1. Na3Y3Se5S in Cm, at a pressure of 4 GPa: PBE0@PBE calculated direct band gap 3.952 eV
2. AlIn3Sb4 in P-43m: r2SCANh calculated direct band gap 0.755 eV
3. RbBr2Cl in P4/mmm: GW (G0W0 from PBE) (remark: doubtful: the step to a band edge, which was taken from another method's bands, may not hold here) calculated direct band gap 3.885 eV
4. VAsO5 in Pmn21, -2.25% isotropic strain within the (001) plane: PBE+D3(BJ) calculated direct band gap 1.759 eV